First-principles data

B2GP-PLYP-D3(BJ)//ωB97X-D3(BJ) predicts that the gas-phase dissociative ionization e⁻ + Pt(C2Me2)(CO)2 → Pt(C2Me2)(CO) + CO⁺ + 2 e⁻ (C2Me2: 2-butyne) (remark: not checked against measurements) has a reaction threshold energy from thermochemistry at 0 K of 15.39 eV.
HSE gives Os_Ti in rutile titania (P42/mnm) (charge +1, spin 3/2, about D2h symmetry, nucleus: Ti with 6 O at 1.91 to 2.01 Å, 3.6 Å from the atom with the most spin, mean of 4 alike) (remark: not checked against measurements) a ⁴⁷Ti quadrupolar coupling constant of -17.9 MHz and an asymmetry of the EFG tensor of 0.28.
TASK predicts that an N vacancy near the Si3N4/Al0.25Ga0.75N interface, polar faces of Al0.25Ga0.75N (1.2 Å into the amorphous Si3N4 from interface 1, the metal face, (0001), of Al0.25Ga0.75N against Si3N4) (remark: one site in one model; a metastable level in HSE06; the glass itself may hold the carrier; the same calculation in HSE06 missed its lab check) has a Fermi level position above the Al0.25Ga0.75N VBM where the stable charge state changes between +3 and +2 of 0.81 eV.
r2SCAN+rVV10 gives an NbOI2-type monolayer of TaOBr2 (relaxed from a polar start) (remark: this method missed its lab check; it has no polar well) a metal off-center displacement along the metal–oxygen chain axis of 0.000 Å.